1. ordered Ba0.5Ca1.5Zn in No. 12: r²SCAN formation energy -0.1 eV per atom